First-principles data

Task: estimate the B2GP-PLYP-D3(BJ)//ωB97X-D3(BJ) result for the gas-phase dissociative electron attachment e⁻ + MnCp(CO)(NCMe) → MnCp(CO)⁻ + MeCN (NCMe: acetonitrile) (remark: not checked against measurements; a ground state's spin is unsure; spin-contaminated).
Answer: thermochemical threshold energy at 0 K 0.14 eV

Task: estimate the HSE06 ΔSCF on r²SCAN geometries result for a Zn atom (neighbours O at 1.92, 2.00 and 2.45 Å; H at 1.61 Å; nearest metal Zn at 2.75 Å; 1.61 Å from the defect) at an O vacancy with one H 2.5 Å away (charge -1; as H on metal; the missing O was bonded to 1 Ga and 2 Zn; the metals nearest to the vacant site are Zn at 1.3 Å, Ga at 1.7 Å, Ga at 2.8 Å, Zn at 2.9 Å and Zn at 3.4 Å) in amorphous mixed oxide of indium, gallium and zinc in the atomic proportions 1:3:6 (remark: not checked against measurements; a learned potential made the glass; metals trap two of the electrons, and in HSE06 such forms are almost never as stable as charge +1; without the cell's charged background, about 0.2 eV higher per unit of positive charge).
Answer: core-level Zn 2p binding-energy shift (relative to its element's mean in the defect-free film) 0.38 eV

Task: estimate the HSE06 on r²SCAN+rVV10 geometries result for a bilayer of H-WSTe (Te-W-S from the bottom) on H-WSTe (S-W-Te from the bottom) in AbA BcB stacking (stacking written from the bottom layer up, anion sites capitalized) (remark: not checked against measurements).
Answer: valence band maximum relative to the vacuum above (at Γ) -6.088 eV, share of the valence band maximum on layer 1 from the bottom 45 %, share of the valence band maximum on layer 2 from the bottom 55 %, conduction band minimum relative to the vacuum above (at 0.59 of the way from Γ to K) -4.538 eV, share of the conduction band minimum on layer 1 from the bottom 56 % and share of the conduction band minimum on layer 2 from the bottom 44 %

Q: What does ωB97X-D3(BJ) give for the transition state of the gas-phase ligand exchange TaH(CH3)2Cl2 + AlH3 → TaH2(CH3)Cl2 + AlH2(CH3) (singlet path, step 2 of 2)?
A: The magnitude of the imaginary frequency is 128 cm-1, the Ta-Al distance (additional bond between the two reactants) is 2.90 Å, the Ta-Al Mayer bond order (additional bond between the two reactants) is 0.31 and the total Hirshfeld charge on the first reactant's atoms is 0.10 e.

Task: estimate the LAK ΔSCF on r²SCAN geometries result for an O atom (bonded to 2 Hf at 2.10 to 2.25 Å and 2 W at 2.14 to 2.28 Å; 2.9 Å from the defect's centre; 1.7 Å into the amorphous HfO2 from the electrode's outer plane) at interstitial H (1.2 Å outside the electrode's outer plane) in a stack of W(110)/amorphous HfO2/W(110) with an excess of 6.2 O atoms nm⁻² (remark: atoms' shifts narrowly missed their lab check; one small model of the interface; the stack has a lower, rebuilt form; the shift's zero is unsure by a few tenths of an eV).
Answer: core-level O 1s binding-energy shift (relative to the mean line 3 to 5.5 Å from the metal in the amorphous HfO2 without the defect) -0.26 eV

Task: estimate the DFT-HSE06 result for the Sb_Ge-V_Ge associate in diamond-cubic germanium (space group Fd-3m) (lowest formation energy configuration for each q).
Answer: lowest principal value of the elastic dipole (positive if it expands the crystal) (charge -2, Fermi level at the valence band top) -9.6 eV, middle principal value of the elastic dipole (positive if it expands the crystal) (charge -2, Fermi level at the valence band top) -2.0 eV and highest principal value of the elastic dipole (positive if it expands the crystal) (charge -2, Fermi level at the valence band top) -1.0 eV

Q: What does ωB97M-V//ωB97X-D3(BJ) give for Pt(CH3)2(CO)2 + CH3CH2OH → Pt(CH3CH2O)(CH3)(CO)2 + CH4 (gas-phase protonolysis) (remark: this method missed its lab check on transition metals' reaction enthalpies)?
A: The reaction enthalpy at 298 K is -12.8 kJ/mol, the Gibbs energy of reaction at 100 °C and 1 bar is 3.8 kJ/mol, the Gibbs energy of reaction at 200 °C and 1 bar is 8.6 kJ/mol, the Gibbs energy of reaction at 300 °C and 1 bar is 13.4 kJ/mol and the Gibbs energy of reaction at 400 °C and 1 bar is 18.4 kJ/mol.

Task: estimate the r²SCAN+rVV10//rev-vdW-DF2 result for the reaction SiH3CH3* → SiH2CH3* + H* on Ni/Si-terminated NiSi(111) precovered with 5.2 CH3 per nm² (1.16 nm² cell) (remark: the same calculation in rev-vdW-DF2 missed its lab check on clean surfaces' barriers; DFT didn't follow the whole path).
Answer: activation barrier from the adsorbed reactant 0.41 eV, reverse activation barrier from the separately adsorbed products 0.70 eV and energy of the transition state less that on the clean surface, both relative to the gas 0.44 eV

Q: What does r²SCAN+rVV10 give for the reaction N2H4(g) → NH2* + NH2* (dissociative adsorption; NH2 goes to the Al adatom and NH2 to the Al rest atom) at an adatom and the nearest rest atom (bare Al and bare Al) on clean AlN(0001) 2x2, Al adatom model (1.00 nm² surface cell)?
A: The length of the new N-Al bond in the product (shorter of two) is 1.79 Å and the length of the new N-Al bond in the product (longer of two) is 1.91 Å.

Task: estimate the PBEsol on HSE06 geometries result for C on O's site next to interstitial Li in monoclinic HfO2 (space group P21/c) (charge 0, spin 1/2, on the O site with 4 Hf at a mean 2.20 Å, about C1 symmetry, nucleus: Hf with 6 O at 2.03 to 2.25 Å and 1 C at 2.31 Å, 2.31 Å from the atom with the most spin) (remark: the isotropic part lacks core polarization).
Answer: isotropic ¹⁷⁷Hf hyperfine coupling a 100 MHz and axial ¹⁷⁷Hf hyperfine coupling b (A∥ = a + 2b) 16.9 MHz

Q: What does ωB97M-V/SMD//B3LYP-D4 give for the second transition state for In–N bond cleavage in InCl2(H2O)-NHIn(OH)2(H2O) (InN cluster model) by HF in aqueous solution (3 further explicit waters, etchant at 1 mol/L, a path on which the metal first binds the new group; at this point: In-N breaks and H transfer)?
A: The In-N Wiberg bond order (bond to the leaving group) is 0.12, the intrinsic atomic orbital charge on the central In is 1.33 e and the intrinsic atomic orbital charge on the leaving N is -1.02 e.

Task: estimate the PBE0-D3(BJ) on r²SCAN+rVV10 geometries result for one triplet O2 molecule in vitreous TiO2 (single-cell bottleneck, center-to-nearest-atom distance 1.35 Å in the pristine glass, closest approach 2.16 Å between O and Ti) (remark: not checked against measurements; a learned potential made the glass; bonds of the glass change; the search can miss sites where the gas takes an electron or reacts; what the saddle joins is unconfirmed; the gas is partly an ion, which semilocal DFT favours; some of the gas's spin passes to the glass; the barrier is only a lower bound for its path; a lower path may be missing; the top is approximate, as no saddle converged).
Answer: barrier to permeation (highest point of the easiest path through the glass, relative to the free gas) 3.95 eV and barrier to diffusion (highest point of the easiest path through the glass, relative to the lowest site) 3.26 eV

Task: estimate the r²SCAN ΔSCF result for the Be_Si-P_C associate in 4H-carborundum (4H polytype, charge -1, on the Si site with 4 C at 1.89 to 1.90 Å and the C site with 4 Si at 1.89 Å, atom: Be with 3 C at 1.85 to 1.86 Å and 1 P at 2.05 Å, part of the defect) (remark: such values missed their lab check, which had only other elements; functionals differ on Be's initial-state shifts).
Answer: initial-state part of the Be 1s shift (relative to Be on Si's site at charge -2) 0.25 eV and final-state (screening) part of the Be 1s shift (relative to Be on Si's site at charge -2) -0.06 eV

Task: estimate the RPBE//r²SCAN+rVV10 result for the removal of one surface atom as ZrF4(g) on hydroxylated monoclinic ZrO2(001), with 7.5 bridging OH per nm², after replacing 7.5 OH per nm² by F (1.07 nm² cell) (remark: not checked against measurements; an upper bound).
Answer: removal energy (at the easiest site found, with any ligands taken from the surface) 3.18 eV

Q: What does r²SCAN+rVV10 give for the band of the O-H stretch of weakly hydrogen-bonded OH bonded to Si (2 modes per cell) at the reacting site before the step O-HfCl3* + HCOOH → O-HfCl2(O2CH)* + HCl (earlier: HfCl4 binds at O-H and loses Cl as HCl) on α-cristobalite SiO2(101) slab bearing 4.9 single silanols (≡Si-OH) per square nanometer of surface (cell area 1.6 nm²) (remark: such values missed their lab check in r2SCAN+rVV10; rough for a hydrogen-bonded group)?
A: The anharmonic wavenumber (Morse estimate) is 3589 cm-1.

Task: estimate the r²SCAN+rVV10 result for antipolar orthorhombic Pbca HfO2 with cation fractions of 3.12% calcium and 3.12% tungsten (fully relaxed Hf30CaWO64 supercell, one special quasi-random structure) (remark: not checked against measurements).
Answer: shortest edge of the pseudocubic cell 4.995 Å, middle edge of the pseudocubic cell 5.053 Å and longest edge of the pseudocubic cell 5.220 Å